DFT results

PBEsol gives ZrTaWSi6 [P2, no. 3] (+0.75% [010] uniaxial strain) a density of states within about 0.2 eV of the Fermi level of 0.308 states/eV per atom, an energy relative to the unstrained cell of 1.108 meV/atom and a uniaxial stress, positive in tension of 3.171 GPa.
PBE gives a 2D sheet of Mo2ReS5Se (+2% uniaxial strain along the shortest lattice vector, other dimensions fixed) a density of states within about 0.2 eV of the Fermi level of 0.421 states/eV per atom, an energy relative to the unstrained cell of 2.946 meV/atom and a uniaxial stress, positive in tension of 1.658 N/m.
r2SCAN predicts that La3Pb [Pm-3m, no. 221] has a density of states within about 0.2 eV of the Fermi level of 1.416 states/eV per atom, a shear modulus (Hill average) of 20.97 GPa, a Young's modulus (Hill average) of 54.00 GPa, an elastic constant C11 of 62.93 GPa, an elastic constant C12 of 32.14 GPa and an elastic constant C44 of 25.79 GPa.
PBEsol gives PtNi3Ge4 [Pm, no. 6] (biaxially strained by -1% in the (100) plane) a density of states within about 0.2 eV of the Fermi level of 0.342 states/eV per atom.
LAK gives PdCu5Sn2 [Pm, no. 6] (+1% [100] uniaxial strain) a density of states within about 0.2 eV of the Fermi level of 0.282 states/eV per atom.
PBEsol predicts that Fe5Co4Ni [P4/mmm, no. 123] (biaxially strained by -0.5% in the (001) plane) has a density of states within about 0.2 eV of the Fermi level of 0.957 states/eV per atom, a spin polarisation near the Fermi level of -69.64 %, a largest spin moment on one atom of 2.712 μB, an energy relative to the unstrained cell of 0.324 meV/atom and a mean in-plane stress, positive in tension of -0.808 GPa.
LDA predicts that LiIr2Sn [Fm-3m, no. 225] has a density of states within about 0.2 eV of the Fermi level of 0.273 states/eV per atom and a mean Fermi velocity of 9.161 10⁵ m/s.
r2SCAN gives HfN [P-6m2] a density of states within about 0.2 eV of the Fermi level of 0.763 states/eV per atom, a mean Fermi velocity of 3.414 10⁵ m/s and an energy relative to the rocksalt structure of 407.6 meV/atom.
r2SCAN+rVV10 predicts that Lu4IrAuAg2 [R-3m, no. 166] (-2.4% [0001] uniaxial strain) has a density of states within about 0.2 eV of the Fermi level of 0.522 states/eV per atom.
r2SCAN predicts that Hf3ZrN2 [Amm2, no. 38] has a density of states within about 0.2 eV of the Fermi level of 0.402 states/eV per atom.
r2SCAN gives SrAl2SnO6 [P4/mmm, no. 123] (remark: doubtful) a density of states within about 0.2 eV of the Fermi level of 0.120 states/eV per atom.
LAK predicts that Sr2TiNbO6 [P4/mmm, no. 123] (biaxially strained by +1.5% in the (001) plane) has a density of states within about 0.2 eV of the Fermi level of 0.212 states/eV per atom.
LDA predicts that CoAg2Cu [R3m, no. 160] has a density of states within about 0.2 eV of the Fermi level of 0.789 states/eV per atom, a mean Fermi velocity of 3.924 10⁵ m/s, a spin polarisation near the Fermi level of -60.74 % and a largest spin moment on one atom of 1.543 μB.
revPBE gives PdNi3Ag2Sn2 [Pm, no. 6] (biaxially strained by -0.75% in the (010) plane) a density of states within about 0.2 eV of the Fermi level of 0.627 states/eV per atom, an energy relative to the unstrained cell of 0.898 meV/atom and a mean in-plane stress, positive in tension of -1.152 GPa.
PBE+D3(BJ) gives C15 KBi2 (+3.6% biaxial strain parallel to (001), zero out-of-plane strain) (remark: doubtful) a density of states within about 0.2 eV of the Fermi level of 0.622 states/eV per atom.
LDA predicts that TaHfN [P31m, no. 157] (keeping the TaNbN lattice) has a density of states within about 0.2 eV of the Fermi level of 0.395 states/eV per atom.
PBE gives PtNi3Al4 [R3] (on the lattice of PtNi3Si4) (remark: doubtful) a density of states within about 0.2 eV of the Fermi level of 0.238 states/eV per atom.
LDA gives ZrSi3C2Ge2 [P3m1, no. 156] (remark: doubtful) a density of states within about 0.2 eV of the Fermi level of 0.132 states/eV per atom.
PBEsol predicts that Mo3Si [Fm-3m] has a density of states within about 0.2 eV of the Fermi level of 0.702 states/eV per atom and a mean Fermi velocity of 4.603 10⁵ m/s.
PBEsol gives a 2D sheet of HfVSe4 (biaxially strained in plane by +2%) a density of states within about 0.2 eV of the Fermi level of 0.489 states/eV per atom, a spin polarisation near the Fermi level of 82.24 %, a largest spin moment on one atom of 1.186 μB, an energy relative to the unstrained cell of 6.804 meV/atom and a mean in-plane stress, positive in tension of 1.505 N/m.
PBEsol predicts that AuGa3 [Amm2] (+4.5% biaxial strain in the (001) plane, other dimensions held) has a density of states within about 0.2 eV of the Fermi level of 0.401 states/eV per atom and a mean in-plane stress, positive in tension of 4.611 GPa.
PBEsol gives TaSi2CGe2 [P3m1, no. 156] (keeping the PbSi2CGe2 lattice) a density of states within about 0.2 eV of the Fermi level of 0.463 states/eV per atom.
r2SCAN gives CoPtB [Fmmm, no. 69] a density of states within about 0.2 eV of the Fermi level of 0.522 states/eV per atom, a spin polarisation near the Fermi level of -43.42 % and a largest spin moment on one atom of 1.595 μB.
r2SCAN gives AuCdPb8 [C222, no. 21] (keeping the AuCdIn8 lattice) (remark: doubtful) a density of states within about 0.2 eV of the Fermi level of 0.299 states/eV per atom.
r2SCAN gives Re3B [Cmcm] (at 20 GPa) a density of states within about 0.2 eV of the Fermi level of 0.509 states/eV per atom.
vdW-DF2 predicts that W2SbP2 [P63/mmc] (on the lattice of Cr2SbP2) has a density of states within about 0.2 eV of the Fermi level of 0.482 states/eV per atom.
PBEsol gives vacancy-ordered double perovskite Rb2WCl6 [Fm-3m, no. 225] a density of states within about 0.2 eV of the Fermi level of 1.148 states/eV per atom.
r2SCAN gives CoNi2Pd2 [R3m, no. 160] (keeping the CoNi2Cu2 lattice) a density of states within about 0.2 eV of the Fermi level of 0.900 states/eV per atom, a spin polarisation near the Fermi level of -66.39 % and a largest spin moment on one atom of 1.960 μB.
PBE predicts that PdNiZnAg [Cm, no. 8] (keeping the PdNiAuAg lattice) has a density of states within about 0.2 eV of the Fermi level of 0.674 states/eV per atom and a mean Fermi velocity of 4.060 10⁵ m/s.
LAK predicts that HfSi4CGe4 [R3m] (at 7.5 GPa) has a density of states within about 0.2 eV of the Fermi level of 0.413 states/eV per atom.
PW91 gives NiAs-type titanium monoselenide a density of states within about 0.2 eV of the Fermi level of 0.655 states/eV per atom and a mean Fermi velocity of 2.531 10⁵ m/s.
PBE+D3(BJ) predicts that SnBiF [P3m1] has a density of states within about 0.2 eV of the Fermi level of 0.535 states/eV per atom.